Simulation summary

Formula	Space group	System	Functional	Remark	Result
a Si dangling bond (backed by two Si and one O) near the interface of HfO2 on Si(001)	-	0.6 Å into the Si from interface 2, the lower (001) face of Si against HfO2, total charge -1, reaction: Si-H + H in a bond of the channel → bare Si + H2	DFT-r2SCAN	one path at one site in one model; the bonds that change differ from those named; an end point may not be fully relaxed; more than one step, with one saddle converged; the path dips below its end; the reactants have a lower arrangement; only H's modes are counted, with one too many at the saddle; the same calculation in HSE06 missed its lab check	ΔZPE of the forward barrier for H -0.051 eV; ZPE(TS) − ZPE(initial state), D isotope -0.036 eV; ZPVE correction to the reverse reaction barrier with H -0.065 eV; ΔZPE‡_rev (D) -0.046 eV; reaction-energy shift from zero-point motion for ¹H 0.014 eV; zero-point energy contribution to ΔE of reaction, with deuterium 0.010 eV
Si	-	Sb_Si–Si_i complex, net spin 1 μB at charge 0 and 0 μB at charge -1	HISS	it has rearranged away from the named sites; such values missed their lab check	Franck–Condon energy E_FC in final charge state 0, from the ground-state geometry of initial charge state -1 0.05 eV; dimensionless Huang–Rhys coupling constant S for the defect relaxing in charge state 0 from its charge -1 geometry 2.4; ħω_eff, charge state q = 0, along the 0/-1 configuration coordinate 20 meV; Franck–Condon energy E_FC in final charge state -1, from the ground-state geometry of initial charge state 0 0.05 eV; dimensionless Huang–Rhys coupling constant S for the defect relaxing in charge state -1 from its charge 0 geometry 2.4; ħω_eff, charge state q = -1, along the 0/-1 configuration coordinate 19 meV
GaP	-	v_Ga–H_i complex, charge 0, spin 1, about C3v symmetry, nucleus: H with 1 P at 1.41 Å, part of the defect, 2.86 Å from the atom with the most spin	DD-PBE0 on HSE06 geometries	-	¹H Fermi contact coupling 0.07 MHz; ¹H dipolar hyperfine coupling T (A∥ = a_iso + 2T) 0.64 MHz; spin-up minus spin-down electron count in the atom's Voronoi cell 0.037 electrons
O vacancy with added NH near the interface of SiO2 on the polar faces of 4H-SiC (model 3)	-	0.8 Å into the amorphous SiO2 from interface 1, the Si face, (0001), of 4H-SiC against SiO2	TASK	one site in one model; one charge is only metastable; the passivant doesn't stay bonded at the defect; includes a wider rearrangement of the stack; its rebonding leaves an atom further out short of a bond; the same calculation in HSE06 missed its lab check	thermodynamic charge-state transition energy (+2/+1) measured from the valence band top of 4H-SiC -0.83 eV; thermodynamic charge-state transition energy (+2/0) measured from the valence band top of 4H-SiC -1.03 eV
rutile TiO2	P42/mnm	Re on Ti's site, net spin 0 μB at charge +3 and 1 μB at charge +2	DFT-r2SCAN	depends on the cell's size	mass-weighted atomic displacement between the relaxed +3 and +2 charge states 2.33 amu^½ Å; maximum atomic displacement between charge states +3 and +2 0.10 Å
2H-MoS2 (P63/mmc) with Br on 1.56% of the S sites (5.8×10²⁰ cm⁻³)	-	bulk layered crystal, periodic array of neutral dopants, at the undoped r2SCAN+rVV10 lattice, site symmetry m, no spin-orbit coupling	TASK on r²SCAN+rVV10 geometries	not checked against measurements; another form is close in energy, and other methods may prefer it	fraction of the conduction band edge state on bromine 1.3 %; spin splitting at the bottom of the conduction band (E_minority − E_majority) -0.023 eV
hydroxylated m-HfO2(-111) surface with terminal OH, bridging OH and H2O coverages of 2.3, 2.3 and 2.3 nm⁻²	-	surface Hf atom (bonded to 6 O, and to N of the adsorbate; 1.9 Å below the adsorbate-free surface's top heavy atom) beside intact adsorbed Hf(NEtMe)4, coverage 0.76 per nm²	r²SCAN ΔSCF on r²SCAN+rVV10 geometries	its lab check passed, but had no case like this; at best metastable, as a reacted form is lower; a bond of the surface opens; less sure for a transition metal in a compound	XPS chemical shift of Hf 4f7/2 from the substrate component 0.10 eV; initial-state term of ΔE_B(Hf 4f7/2) relative to the substrate line 0.16 eV; final-state relaxation term in BE(Hf 4f7/2) − BE(substrate Hf 4f7/2) -0.06 eV
amorphous InGaZnO4 with a surface OH density of 6.9 nm⁻²	-	reaction O-H* + SiMe3(NHSiMe3) → O-SiMe3* + SiMe3(NH2) (first ligand exchange), 1.16 nm² cell	RPBE//r²SCAN+rVV10	not checked against measurements; one patch of a glass that a learned potential made	ΔE_ads of the pre-reaction complex (negative when bound) 0.30 eV; overall reaction energy ΔE (isolated reactants → isolated products) -0.34 eV; reaction energy from separated reactants to separated products at the most favorable site found -0.26 eV; reaction energy from isolated reactants to adsorbed products (before desorption) 0.24 eV; desorption energy of the gas-phase product -0.58 eV
reaction Rh(C2H4)2(acac)* + O* → Rh(CH3C(O)CHC(CH2)O)(C2H4)2* + OH* on Rh(111) precovered with 7.6 O per nm²	-	1.57 nm² cell, acac: acetylacetonate	rev-vdW-DF2	this method missed its lab check on clean surfaces' barriers; the layer has a lower arrangement that the search missed; the layer rearranges into a higher form than its reference, and a lower one may exist; the search may have missed a lower arrangement of the layer; it binds differently on the clean surface; the clean surface's cell may differ in width	transition-state energy relative to that on the clean surface, both referenced to the gas phase 1.94 eV
bare GaN(10-10)	-	O atom (in O4Ru; bonded to Ru, and to N of the surface) of reacted RuO4 (split into O3Ru (on Ga and N) and O (on Ga)), coverage 1.01 per nm²	HSE06 ΔSCF on r²SCAN+rVV10 geometries	not checked against measurements; other products may be lower; less sure, as electrons probably drifted into a level that the hole pulls down	O 1s core-electron binding energy shift (ΔCEBE) relative to O bound to Ru in an isolated RuO4 molecule -1.93 eV
OH-terminated α-cristobalite SiO2(101) bearing 4.9 single Si–OH groups per square nanometer	-	O atom (in H5O3Si2; bonded to H and O; accepting an H bond from O, donating an H bond to O) of the adsorbed product of the step O-SiH2(SiH3)* + O3 → O-SiH(SiH3)(OOOH)* (earlier: Si3H8 binds at O-H and loses SiH3 as SiH4), coverage 0.61 per nm²	HSE06 ΔSCF on r²SCAN+rVV10 geometries	its lab check passed, but had no case like this; the product may have lower forms; less sure, as electrons probably drifted into a level that the hole pulls down	E_B(O 1s) (adsorbate-free surface E_vac = 0, calibrated to one experimental line) 539.50 eV; XPS chemical shift of O 1s from the substrate component 1.55 eV
interstitially incorporated Co in amorphous Y2O3	-	charge -1, Fermi level at mid-gap, mean over cells' lowest sites	HSE06 on r²SCAN geometries	not checked against measurements; a learned potential made the glass; charge or spin leaves the guest in some cells; the glass settled further in some cells	dissolution energy with respect to a free Co atom -0.18 eV
wurtzite AlN	P63mc	Zr on Al's site next to Zr on Al's site, in its lowest form at each charge	DFT-HSE06	not checked against measurements	ΔE^f (q = +1, E_F = E_v, hydrostatic, ΔV/V_0 = -1.5%) 367 meV; ΔE^f (q = +1, E_F = E_v, hydrostatic, ΔV/V_0 = +1.5%) -354 meV; E_form(ε_biax = -2%) − E_form(ε_biax = 0), (001) plane, q = +1, E_F = E_V 610 meV; E_form(ε_biax = +2%) − E_form(ε_biax = 0), (001) plane, q = +1, E_F = E_V -666 meV; strain-induced shift in formation energy for the lowest-energy defect orientation, uniaxial stress along [100], -1% strain, q = +1, E_F = E_VBM 78 meV; strain-induced shift in formation energy for the lowest-energy defect orientation, uniaxial stress along [100], +1% strain, q = +1, E_F = E_VBM -129 meV
amorphous In-Zn oxide (In:Zn = 2:1)	-	Zn atom (bonded to 5 O at 2.00 to 2.24 Å), defect-free, quenched sample 4	HSE06 on r²SCAN geometries	such values missed their lab check; a learned potential made the glass	⁶⁷Zn NMR quadrupolar coupling parameter C_Q 18.3 MHz
CH2NCH_ads on platinum (111)	-	-	rev-vdW-DF2	-	minimum adsorbate–surface C–Pt distance 2.05 Å; minimum adsorbate–surface N–Pt distance 2.04 Å; r_max(C–H), adsorbate-internal bonds 1.10 Å; r_max(C–N), adsorbate-internal bonds 1.42 Å
amorphous Ga-Zn oxide (Ga:Zn = 1:2)	-	O atom (bonded to 3 Zn; 3.96 Å from the defect) at interstitial H (charge -1; as a hydroxyl; nearest metals Ga at 2.4 Å, Zn at 2.5 Å, Zn at 2.5 Å, Zn at 2.7 Å and Zn at 2.7 Å)	LAK on r²SCAN geometries	such values missed their lab check; a learned potential made the glass; metals trap two of the electrons, and in HSE06 such forms are almost never as stable as charge +1; includes a lasting rearrangement of the glass	¹⁷O quadrupole coupling C_Q (eQV_zz/h) 4.27 MHz
H migration along the fcc Cu Σ11 (113)[1-10] symmetric tilt GB	-	-	DFT-r2SCAN	this method missed its lab check	substitutional hydrogen energy relative to the most stable hydrogen state there 0.80 eV; energy penalty for interstitial occupancy by H relative to its most stable state there 0.00 eV
MgO	-	Ga_Mg–Sc_Mg complex, charge -1, spin 1/2, about C2v symmetry, nucleus: Ga with 6 O at 2.19 to 2.44 Å, part of the defect, 2.71 Å from the atom with the most spin	r²SCAN on HSE06 geometries	the isotropic part lacks core polarization; in a test radical the isotropic part was over 25% off the all-electron value	A_iso(⁶⁹Ga) -724 MHz; anisotropic part (A∥ − a_iso)/2 of the ⁶⁹Ga hyperfine interaction -11.7 MHz
N_O near the a-HfO2/a-InGa3Zn2O8 interface	-	0.1 Å into the amorphous InGa3Zn2O8 from interface 1, at a site bonded to 2 Hf + 1 In	HISS	one site in one model; a metastable level in HSE06; includes a wider rearrangement of the stack; not converged with the cell's size; the same calculation in HSE06 missed its lab check	0/-1 CTL referenced to the VBM of amorphous InGa3Zn2O8 2.75 eV
wurtzite BeO	-	v_Be–v_O complex, charge -2, atom: Be with 4 O at 1.54 to 1.71 Å, 2.6 Å from the defect	r²SCAN ΔSCF	such values missed their lab check, which had only other elements; functionals differ on Be's initial-state shifts	initial-state component of the beryllium 1s XPS chemical shift, referenced to the defect-free host -1.58 eV; final-state relaxation contribution to the Be 1s BE shift from the perfect-lattice value -0.02 eV
α-Al2O3	No. 167	Y_Al–O_i complex, charge +2, spin 1, about C1 symmetry, nucleus: O with 1 O at 1.38 Å and 3 Al at 1.88 to 2.04 Å, 5.26 Å from the atom with the most spin	DFT-HSE06	-	¹⁷O hyperfine coupling (A_xx + A_yy + A_zz)/3 -2.52 MHz; uniaxial hyperfine constant b of the oxygen-17 nucleus (A∥ = a + 2b) -5.50 MHz; quadrupolar coupling constant χ of oxygen-17 -16.4 MHz; quadrupole asymmetry parameter 0.07; spin-up minus spin-down electron count in the atom's Voronoi cell 0.046 electrons; spin-up minus spin-down s occupation in the atom's PAW sphere 0.001 electrons
cubic Y2O3	Ia-3	N on O's site next to Si on Y's site, charge +3, C1 symmetry, local vibrational mode: the highest of 5, mainly a stretch of O-N	DFT-r2SCAN	its lab check passed, but had no case like this	harmonic wavenumber ν̃ 986 cm-1; harmonic wavenumber after ¹⁴N → ¹⁵N isotopic substitution at the defect N atom 969 cm-1; harmonic LVM frequency with one ¹⁶O located 1.40 Å from the defect N replaced by ¹⁸O 961 cm-1
a-InGaO (In:Ga = 1:2)	-	O atom (neighbours Ga at 1.86 Å (which has 5 O), Ga at 1.93 Å (5 O), In at 2.44 Å (6 O); 2.87 Å from the defect) at an O vacancy (charge +2; the missing O was bonded to 1 In and 2 Ga; nearest metals Ga at 2.1 Å, Ga at 2.4 Å, Ga at 2.8 Å, In at 3.2 Å and Ga at 3.4 Å)	LAK ΔSCF on r²SCAN geometries	not checked against measurements; a learned potential made the glass; includes a lasting rearrangement of the glass; without the cell's charged background, about 0.2 eV higher per unit of positive charge	O 1s binding energy relative to the average for oxygen in the defect-free film -0.58 eV
gas-phase dissociative ionization e⁻ + WCl5(OSiMe3) → WCl4(OSiMe3) + Cl⁺ + 2 e⁻	-	-	B2GP-PLYP-D3(BJ)//ωB97X-D3(BJ)	not checked against measurements	thermochemical reaction threshold ΔE(0 K) 15.30 eV
vacant O site in amorphous Ga–Sn oxide (Ga:Sn = 1:1)	-	mean over sites	DD-PBE0	a learned potential made the glass; leaves out levels buried in the valence band, so may be too shallow; some of its traps are shallow in r2SCAN, and may ionise in a larger cell	occupied Kohn-Sham defect level with respect to the conduction band edge, charge 0 -2.58 eV
amorphous In2O3	-	O atom (neighbours In at 2.07 Å (which has 5 O), In at 2.19 Å (5 O), In at 2.24 Å (5 O), In at 2.46 Å (6 O); 2.88 Å from the defect) at an O vacancy holding one H (charge +1; as H on metal; the missing O was bonded to 4 In; nearest metals In at 2.2 Å, In at 2.3 Å, In at 2.3 Å, In at 2.6 Å and In at 3.9 Å)	DFT-r2SCAN	not checked against measurements; a learned potential made the glass; without the cell's charged background, about 0.2 eV higher per unit of positive charge; with the core hole its sign may differ	initial-state ΔBE(O 1s) vs. the O mean in the defect-free film 0.47 eV; initial-state O 1s core-level binding energy shift relative to the same atom in the defect-free structure 0.36 eV
the aqueous cleavage of the Si-Si bond of Si(OH)3-Si(GeH3)3 (a cluster model of SiGe) by OH⁻	-	3 further explicit waters, etchant at 1 mol/L, associative path	r²SCAN-D4/SMD//B3LYP-D4	this method missed its lab check; in ωB97M-V/SMD it lies below a neighboring minimum, so is no barrier from that side	ΔG(TS2, Si–Si cleavage) vs. separated reactants at 25 °C 6.9 kJ mol⁻¹
HfZrO4	No. 7	Al_Hf–Y_Zr complex, polar orthorhombic phase, Hf and Zr in alternate (001) planes, charge -1, spin 1/2, about C1 symmetry, nucleus: Hf with 7 O at 2.02 to 2.37 Å, 2.37 Å from the atom with the most spin	DFT-HSE06	this charge is never the stable one	spin-up minus spin-down electron count in the atom's Voronoi cell -0.010 electrons; integrated d spin density inside the atomic PAW sphere -0.009 electrons
the reaction Ir(CH2CHCHCH2)(Cp)* → Ir(CH2CHCCH2)(Cp)* + H* on Ir(111) precovered with 5.6 CO per nm²	-	1.61 nm² cell	harmonic transition-state theory on rev-vdW-DF2	this method missed its lab check on clean surfaces' barriers; the barrier may be too low, as DFT didn't follow the whole path; any barrier to entering the layer is left out; the saddle is mainly another motion than the bond's breaking; may be too fast, as any rise to the separated fragments isn't counted	common logarithm of the reaction probability per surface collision from the gas phase at 300 °C, layer blocking not included 0.0
C	Fd-3m	S on C's site, charge -1, spin 1/2, about C2v symmetry, nucleus: S with 4 C at 1.71 to 1.80 Å, part of the defect and with the most spin	DFT-HSE06	probably depends on the cell's size; the isotropic part lacks core polarization	A_iso(³³S) 20.4 MHz; anisotropic ³³S hyperfine parameter b (A∥ = a + 2b) 25.5 MHz
Pd2Si	P-62m	Fe2P-type structure, in tension along [10-10], other stresses relaxed	DFT-PBEsol	past the first instability in r2SCAN	true tensile stress at 35% strain 14.6 GPa; true tensile stress at 37.5% strain 15.0 GPa; true tensile stress at 40% strain 15.5 GPa; true tensile stress at 42.5% strain 16.3 GPa; true tensile stress at 45% strain 17.2 GPa; true tensile stress at 47.5% strain 17.9 GPa
wurtzite ZnO	P63mc	Ag on Zn's site next to N on O's site, charge +3, spin 1/2, about Cs symmetry, nucleus: Zn with 3 O at 1.89 to 1.90 Å, 2.55 Å from the atom with the most spin	DFT-HSE06	the isotropic part lacks core polarization	⁶⁷Zn Fermi contact parameter a -2.29 MHz; axial hyperfine parameter b(⁶⁷Zn) (where A∥ = a + 2b) 0.57 MHz